[PBEsol] Ga₄AlN₂As₃ [R3m, #160], at 10 GPa: reflectance at 589 nm = 28.93 %, refractive index at 589 nm = 3.300, extinction coefficient at 589 nm = 0.291, refractive index at 193 nm = 1.498, extinction coefficient at 193 nm = 2.689
[rMS-RPBEl] MoTaS₄ [P-6m2, #187]: reflectance at 589 nm = 32.13 %, refractive index at 589 nm = 3.514, extinction coefficient at 589 nm = 0.578, refractive index at 193 nm = 2.116, extinction coefficient at 193 nm = 2.143